Computed values

formula; space group; system; functional; remark; result
tetragonal Pt₄CoFe₃; P4/mmm; -; hybrid DFT (HSE06); -; calculated E_gap 0.00 eV
β-As₂Te₃; R3̄m; point defect Lu(Te) (3-fold site), 1 in 21; r2SCAN+D3(BJ); -; "lattice parameter a 4.061 Å; average bond length at the dopant site (3 nearest neighbors) 2.965 Å; ΔV/V (per-atom volumes) 0.520 %"
tetragonal AgZr₂Sc₂; I4/mmm; (1 1 0) face, 6.7 Å film; DFT (LDA); doubtful: it includes the strain energy of another functional's geometry; surface energy γ 1.41 J/m2
orthorhombic Mg₂SiO₄; Fddd; (0 1 0) face, 7.0 Å film; DFT (r2SCAN); -; EA 3.38 eV
MgHgSe2; I-42d; (110) surface, 10.6 Å film; hybrid DFT (HSE06); -; calculated smallest valence-to-conduction band gap at the same k-point 2.218 eV
orthorhombic NiVGe; Pnma; (1 1 0) face, 4.6 Å film; DFT (r2SCAN); -; "average nearest-neighbor distance 2.295 Å; slab thickness between the outermost nuclei 3.789 Å; minimum distance between any two atoms 2.232 Å"
tetragonal ordered Ta₀.₇₅Nb₀.₂₅Ru; I4/mmm; -; optPBE-vdW; -; ΔHf -0.28 eV atom⁻¹
As2S2Se; -; Zn substituting for As (site 2 of 2) in a sheet, 1 in 8; WC; doubtful; EA 5.36 eV
tetragonal Ga₄N₂AsSb; P4̄m2; point defect P(Sb), 1 in 4; rev-vdW-DF2; doubtful; D(E) averaged from about 0.4 eV below to about 0.4 eV above EF 0.160 states/eV per atom
hexagonal Zn₆Pt₃Ba₂; P6̄2m; (101̄0) face, 20.3 Å film; r2SCAN+SOC; -; work function 2.79 eV
cubic Sc₄As₃Se; Pm3̄m; point defect Oᵢ×, 32-atom cell; DFT-PBEsol; -; D(E) averaged from about 0.4 eV below to about 0.4 eV above EF 0.218 states/eV per atom
Mo2Pd3; I4/mmm; (110) surface, 3.8 Å film; DFT-PBEsol; -; surface energy γ 2.37 J/m2
orthorhombic SnZrAg₆Se₈; Amm2; -; PET-OMat-S (machine-learned potential); -; ΔHf -0.32 eV atom⁻¹
Al5P4Sb; I-4; neutral P interstitial, 40-atom cell, from the pure elements; rMS-RPBEl; doubtful: it includes the strain energy of another functional's geometry; formation energy 3.15 eV
tetragonal ordered Ti₂Ge₀.₅Si₀.₅; P4/mcc; (1 0 1) face, 3.9 Å film; r2SCAN+SOC; -; D(E) averaged from about 0.2 eV below to about 0.2 eV above EF 1.242 states/eV per atom
trigonal ordered InSe₀.₈₇₅S₀.₁₂₅; P3m1; point defect V(In)× (site 2 of 8), 48-atom cell; rVV10; doubtful; "net spin magnetization integrated over the cell 0.333 μ_B; largest single-site spin moment (m_max) 0.024 μ_B"